| compound | case | theory | remark | surface excess stress per side of the slab, parallel to the 7.17 Å cell axis (negative if compressive) [N/m] | half the slab's total excess 2D stress perpendicular to the 7.17 Å lattice vector (tensile positive) [N/m] | magnitude of the shear component of the excess stress per face along the 7.17 Å axis [N/m] |
|---|---|---|---|---|---|---|
| a free-standing (111) film of 5 cation layers cut from polar orthorhombic (Pca21) ZrO2 | polar axis c, with 4 × (O replaced by 2 F) on each face per 46 Å² cell | r2SCAN+rVV10 | not checked against measurements; includes the effect of the field from its faces' net charge | -1.70 | -0.82 | 0.21 |